r2SCAN run on CaAgSn₃ in Cm finished: interband imaginary permittivity ε″ at 0.5 eV = 49, interband imaginary permittivity ε″ at 0.75 eV = 31, interband imaginary permittivity ε″ at 1 eV = 21, interband imaginary permittivity ε″ at 1.25 eV = 20, interband imaginary permittivity ε″ at 1.5 eV = 20, interband imaginary permittivity ε″ at 2 eV = 21
r2SCAN run on Mg₅Au in Cmmm finished: interband imaginary permittivity ε″ at 0.5 eV = 84, interband imaginary permittivity ε″ at 0.75 eV = 71, interband imaginary permittivity ε″ at 1 eV = 41, interband imaginary permittivity ε″ at 1.25 eV = 31, interband imaginary permittivity ε″ at 1.5 eV = 32, interband imaginary permittivity ε″ at 2 eV = 20
r²SCAN+rVV10 run on Ba₃La₃ScTe₈ in R3̄m finished: interband imaginary permittivity ε″ at 3 eV = 4.2, interband imaginary permittivity ε″ at 5 eV = 6.8
r2SCAN run on Ga₇Sn₆ in R3̄m finished: interband imaginary permittivity ε″ at 0.5 eV = 210, interband imaginary permittivity ε″ at 0.75 eV = 158, interband imaginary permittivity ε″ at 1 eV = 115, interband imaginary permittivity ε″ at 1.25 eV = 72, interband imaginary permittivity ε″ at 1.5 eV = 45, interband imaginary permittivity ε″ at 2 eV = 26
r2SCAN run on TaPd₂Pt in I4̄m2 finished: interband imaginary permittivity ε″ at 0.5 eV = 0.43, interband imaginary permittivity ε″ at 0.75 eV = 5.2, interband imaginary permittivity ε″ at 1 eV = 11, interband imaginary permittivity ε″ at 1.25 eV = 18, interband imaginary permittivity ε″ at 1.5 eV = 27, interband imaginary permittivity ε″ at 2 eV = 24
r2SCAN run on Mg₂RuIn in Imm2 finished: interband imaginary permittivity ε″ at 0.5 eV = 2.2, interband imaginary permittivity ε″ at 0.75 eV = 2.8, interband imaginary permittivity ε″ at 1 eV = 8.4, interband imaginary permittivity ε″ at 1.25 eV = 17, interband imaginary permittivity ε″ at 1.5 eV = 21, interband imaginary permittivity ε″ at 2 eV = 17
r2SCAN run on Pd₈Au₂B in Imm2 finished: interband imaginary permittivity ε″ at 3 eV = 12, interband imaginary permittivity ε″ at 5 eV = 5.2
r2SCAN run on Rh₄Cu₁₅Au in P4/mmm finished: interband imaginary permittivity ε″ at 3 eV = 11, interband imaginary permittivity ε″ at 5 eV = 5.6
r2SCAN run on CuSc5S4 in C2/m finished: interband imaginary permittivity ε″ at 3 eV = 4.1, interband imaginary permittivity ε″ at 5 eV = 6.3
r2SCAN run on LiPrSn₂ in Cmcm finished: interband imaginary permittivity ε″ at 0.5 eV = 52, interband imaginary permittivity ε″ at 0.75 eV = 37, interband imaginary permittivity ε″ at 1 eV = 32, interband imaginary permittivity ε″ at 1.25 eV = 28, interband imaginary permittivity ε″ at 1.5 eV = 24, interband imaginary permittivity ε″ at 2 eV = 19
r2SCAN run on YPd₄As₂ in P4₂/mnm finished: interband imaginary permittivity ε″ at 0.5 eV = 72, interband imaginary permittivity ε″ at 0.75 eV = 54, interband imaginary permittivity ε″ at 1 eV = 39, interband imaginary permittivity ε″ at 1.25 eV = 25, interband imaginary permittivity ε″ at 1.5 eV = 19, interband imaginary permittivity ε″ at 2 eV = 15
r2SCAN run on Pd₃AuB in Pm3̄m finished: interband imaginary permittivity ε″ at 0.5 eV = 57, interband imaginary permittivity ε″ at 0.75 eV = 68, interband imaginary permittivity ε″ at 1 eV = 49, interband imaginary permittivity ε″ at 1.25 eV = 38, interband imaginary permittivity ε″ at 1.5 eV = 32, interband imaginary permittivity ε″ at 2 eV = 27
r2SCAN run on Sc6FeBi2 in P-62m finished: interband imaginary permittivity ε″ at 3 eV = 12, interband imaginary permittivity ε″ at 5 eV = 8.7
r2SCAN run on Y2CuAu3Ga4 in P-4m2 finished: interband imaginary permittivity ε″ at 3 eV = 11, interband imaginary permittivity ε″ at 5 eV = 6.9
r2SCAN run on AgSc2S4 in Fd-3m finished: interband imaginary permittivity ε″ at 3 eV = 2.8, interband imaginary permittivity ε″ at 5 eV = 4.6
r²SCAN+rVV10 run on Ca₃LaSe₄ in I4/mmm finished: interband imaginary permittivity ε″ at 3 eV = 0.23, interband imaginary permittivity ε″ at 5 eV = 7.4
r2SCAN run on TiPd9Al2 in P4/mmm finished: interband imaginary permittivity ε″ at 3 eV = 17, interband imaginary permittivity ε″ at 5 eV = 5.4
r2SCAN run on LaPdCuAl₂ in P4/nmm finished: interband imaginary permittivity ε″ at 3 eV = 6.5, interband imaginary permittivity ε″ at 5 eV = 7.7
r2SCAN run on Ca₃NiCu₂Al₆ in R3̄m finished: interband imaginary permittivity ε″ at 3 eV = 10, interband imaginary permittivity ε″ at 5 eV = 5.7
r2SCAN run on HfTiRuIr in F4̄3m finished: interband imaginary permittivity ε″ at 0.5 eV = 62, interband imaginary permittivity ε″ at 0.75 eV = 27, interband imaginary permittivity ε″ at 1 eV = 18, interband imaginary permittivity ε″ at 1.25 eV = 16, interband imaginary permittivity ε″ at 1.5 eV = 15, interband imaginary permittivity ε″ at 2 eV = 19
r2SCAN run on Cu₂MgSnSe₄ (copper magnesium tin selenide) in P4̄2m finished: interband imaginary permittivity ε″ at 3 eV = 3.1, interband imaginary permittivity ε″ at 5 eV = 6.6
r2SCAN run on LaMoN₃ in P4mm finished: interband imaginary permittivity ε″ at 3 eV = 9.3, interband imaginary permittivity ε″ at 5 eV = 8.9
r2SCAN run on CuAl in Cm finished: interband imaginary permittivity ε″ at 3 eV = 17, interband imaginary permittivity ε″ at 5 eV = 6.6
r2SCAN run on Sr2Ag7Al12 in P-6 finished: interband imaginary permittivity ε″ at 0.5 eV = 110, interband imaginary permittivity ε″ at 0.75 eV = 75, interband imaginary permittivity ε″ at 1 eV = 51, interband imaginary permittivity ε″ at 1.25 eV = 36, interband imaginary permittivity ε″ at 1.5 eV = 32, interband imaginary permittivity ε″ at 2 eV = 30
r2SCAN run on La₂PdCu₃ in Pmm2 finished: interband imaginary permittivity ε″ at 3 eV = 11, interband imaginary permittivity ε″ at 5 eV = 5.4
r2SCAN run on Ni₂Au₂In in Imma finished: interband imaginary permittivity ε″ at 0.5 eV = 58, interband imaginary permittivity ε″ at 0.75 eV = 37, interband imaginary permittivity ε″ at 1 eV = 36, interband imaginary permittivity ε″ at 1.25 eV = 25, interband imaginary permittivity ε″ at 1.5 eV = 20, interband imaginary permittivity ε″ at 2 eV = 16
r²SCAN+rVV10 run on K₃Pb₂CeSe₆ in C2/m finished: interband imaginary permittivity ε″ at 3 eV = 3.2, interband imaginary permittivity ε″ at 5 eV = 9.1
r2SCAN run on LaPtCu in P6̄m2 finished: interband imaginary permittivity ε″ at 0.5 eV = 42, interband imaginary permittivity ε″ at 0.75 eV = 38, interband imaginary permittivity ε″ at 1 eV = 34, interband imaginary permittivity ε″ at 1.25 eV = 26, interband imaginary permittivity ε″ at 1.5 eV = 15, interband imaginary permittivity ε″ at 2 eV = 18
r2SCAN run on ordered MnGa₀.₅Al₀.₅ in Pmmm finished: interband imaginary permittivity ε″ at 3 eV = 15, interband imaginary permittivity ε″ at 5 eV = 9.0
r2SCAN run on Rh3CuGa4 in I4/mmm finished: interband imaginary permittivity ε″ at 3 eV = 12, interband imaginary permittivity ε″ at 5 eV = 7.1
r2SCAN run on Cu6ZnGe in P-6m2 finished: interband imaginary permittivity ε″ at 3 eV = 8.2, interband imaginary permittivity ε″ at 5 eV = 7.6
r2SCAN run on Mg₂RhB₆ in Pbam finished: interband imaginary permittivity ε″ at 3 eV = 14, interband imaginary permittivity ε″ at 5 eV = 7.6